Formula, System, Functional, Remark, +1/0 trap level above the valence band edge of amorphous SiO2 [eV], Conduction band minimum of amorphous SiO2 minus the (+1/0) charge transition level [eV], Fermi level above the 4H-SiC VBM at which charge states 0 and -1 have equal formation energy [eV], "ε(0/-1) relative to the conduction band minimum of 4H-SiC, measured downward [eV]", 0/-1 trap level above the valence band edge of amorphous SiO2 [eV], Conduction band minimum of amorphous SiO2 minus the (0/-1) charge transition level [eV]
carbon vacancy close to the interface between a SiO2 overlayer and 4H-SiC(1-100), "3.7 Å into the 4H-SiC from interface 1, at a site bonded to 4 Si", HSE06, one site in one model; this method missed its lab check, 3.76, 3.71, 2.73, 0.40, 4.89, 2.59